PBEsol run on cubic CoN (space group No. 225) finished: volume = 8 Å^3/atom
r2SCAN run on Sr2Ti2As2OF2 (space group I4/mmm), on the lattice of Sr2Ti2Sb2OF2 finished: mean nearest-neighbour (NN) spacing = 2.423 Å, mean distance between the arsenic site and the 4 closest atoms = 2.749 Å
r²SCANh run on cubic Cs₂LiBiCl₆ (space group No. 225) finished: computed minimum direct band gap = 5.021 eV
r2SCAN run on CaZn7O12 (space group Im-3), +3% biaxial strain in the (001) plane finished: mean density of states in a window of roughly ±0.4 eV centred on E_F = 0.774 states/eV per atom, mean in-plane stress σ_∥ (positive = tensile) = 5.251 GPa